Task: estimate the optB88-vdW result for MnAu (P4/mmm).
Answer: DOS within ~0.4 eV of EF 0.658 states/eV per atom and largest atomic spin magnetic moment 3.832 Bohr magnetons
Experimentally, MnAu (P4/mmm) has an ordered moment of 4.6 μB (CsCl type, tetragonally distorted at room temperature, for Mn, extrapolated to 0 K).

Task: estimate the r²SCAN result for orthorhombic Y2Zn4Al3Ga (C222).
Answer: DOS within ~0.4 eV of EF 0.246 states/eV per atom, maximum zone-centre phonon frequency ω_max of the modelled cell 323.3 cm-1 and ΔE_mix vs. I4/mmm YZn2Ga2 and I4/mmm YZn2Al2 -0.743 meV per atom

Q: What does mBEEF give for NbPd2 (C2/m)?
A: The DOS within ~0.4 eV of EF is 0.603 states/eV per atom.

Task: estimate the PBEsol result for FePO (P21/c).
Answer: DOS within ~0.4 eV of EF 0.643 states/eV per atom, degree of spin polarisation around EF -74.47 % and largest atomic spin magnetic moment 0.984 Bohr magnetons